First-principles data

DFT-r2SCAN predicts that neutral interstitial O (O_i) in CrAu5 (space group #65) (24-site supercell) has a density of states within about 0.4 eV of the Fermi level of 0.357 states/eV per atom, a spin polarisation near the Fermi level of -7.44 %, a net spin moment of the cell of 0.625 μB and a largest spin moment on one atom of 3.948 μB.
DFT-r2SCAN gives the (001) surface of TaSn (space group #198) (slab thickness = 8.1 Å) a surface energy of 1.4 J/m².
DFT-r2SCAN predicts that Zn incorporated on the Au sublattice (ZnAu) (site 2 of 3) in La2Au4Ga3Al (space group #21) (sublattice concentration 1/12) has a lattice constant a of 6.277 Å, a lattice constant b of 6.279 Å, a lattice constant c of 10.51 Å, a mean distance from the doped site to its 4 nearest neighbours of 2.596 Å and a change in volume per atom of -0.490 %.
DFT-r2SCAN gives a neutral missing Hf atom (VHf) in HfZnGa2 (space group #123) (32-site supercell) a density of states within about 0.4 eV of the Fermi level of 0.280 states/eV per atom.
PBEsol+DMFT predicts that Fe3Si (space group Fm-3m) has a largest lasting moment of a d shell in the paramagnet of 2.354 μB and a largest instantaneous moment of a d shell of 2.617 μB.
DFT (LDA) predicts that Sc12FeAl3 (space group #123) has a density of states within about 0.4 eV of the Fermi level of 1.326 states/eV per atom, a spin polarisation near the Fermi level of -3.40 % and a largest spin moment on one atom of 2.060 μB.
DFT-HSE06 gives Cs2SeF4Cl2 (space group #87) (remark: doubtful) a mean electron mass of 1.80 electron masses.
PET-OMat-S+D3(BJ) (machine-learned potential) gives Re incorporated on the Mg sublattice (ReMg) in spinel Mg2SiO4 (sublattice concentration 1/8) a substitution energy of 7.2 eV.
PET-OMAD-S (machine-learned potential) gives the (001) surface of WIr3 (space group #59) (slab thickness = 9.6 Å) a surface energy of 2.9 J/m².
DFT (LDA) gives a neutral Ta vacancy in HfTaV2Ge2 (space group P4mm) (24-atom cell, from the pure elements) (remark: doubtful: it includes the strain energy of another functional's geometry) a defect formation energy of 2.8 eV.
DFT-r2SCAN gives the (100) surface of Pd5Au2Te (space group #139) (slab thickness = 8.1 Å) a density of states within about 0.2 eV of the Fermi level of 0.509 states/eV per atom.
DFT-HSE06 gives the neutral Ga self-interstitial (Ga_i) in In2Ga4N5As (space group #143) (36-atom supercell, referenced to the pure elements) (remark: doubtful: it includes the strain energy of another functional's geometry) a defect formation energy of 6.1 eV.
DD-r²SCANH gives Sb incorporated on the As sublattice (SbAs) (site 4 of 4) in Al7P3As4 (space group #1) (sublattice concentration 1/8) a calculated widest gap near the Fermi level of 2.061 eV and a calculated gap between filled and empty levels of 2.061 eV.
DFT-r2SCAN predicts that Pb incorporated on the Ag sublattice (PbAg) in Pd5Ag2 (space group #15) (doped with 12.5% lead) has a lattice constant a of 12.56 Å, a lattice constant b of 4.834 Å, a lattice constant c of 7.290 Å, a mean distance from the doped site to its 12 nearest neighbours of 2.845 Å and a change in volume per atom of 1.220 %.
DFT-r2SCAN predicts that neutral Au on the Y site (AuY) in Y2PdAu3Ga4 (space group #115) (30-atom supercell, referenced to the pure elements) has a defect formation energy of 3.5 eV.
r²SCAN+D3(BJ)-ATM predicts that Sc incorporated on the Zr sublattice (ScZr) in double perovskite MgLa2ZrO6 (sublattice concentration 1/4) has a net spin moment of the cell of 0.983 μB and a largest spin moment on one atom of 0.092 μB.